Simulation summary

When Zr on C's site in 4H-SiC [P63mc] (4H polytype, quasi-cubic (k) C site, charge +2, Zr relaxed off the site) is calculated with HSE (remark: from a small supercell, whose images affect the defect strongly), the Zr self-force constant along the softest principal axis is 11.2 eV/Å², the Zr self-force constant in the principal direction of intermediate stiffness is 21.9 eV/Å² and the maximum principal value of the onsite force-constant tensor Φ_ii of the zirconium atom is 39.3 eV/Å².
When substitutional Zr on the Sn site (Zr_Sn) in rutile stannic oxide [P4₂/mnm, No. 136] (zero net charge) is calculated with r²SCAN, the Zr self-force constant along the softest principal axis is 14.9 eV/Å², the Zr self-force constant in the principal direction of intermediate stiffness is 21.5 eV/Å² and the maximum principal value of the onsite force-constant tensor Φ_ii of the zirconium atom is 27.7 eV/Å².